Calculated properties

Compound & Theory & Interlayer binding energy [meV Å⁻²] & Interlayer separation [Å] & Dipole-induced potential step at the interface [eV] \\
\hline
vertical Mo0.5W0.5S2/WSSe heterostructure of monolayers & r2SCAN+rVV10 & 18.0 & 3.50 & 0.0729 \\
vertical MgCl2/Bi2Te2S heterostructure of monolayers & r2SCAN+rVV10 & 10.0 & 3.59 & -0.104 \\
HfSeS on WSeS & r2SCAN+rVV10 & 15.5 & 3.37 & 0.00734 \\
vertical MgBr2/Bi2Te2S heterostructure of monolayers & r2SCAN+rVV10 & 10.4 & 3.72 & -0.0845 \\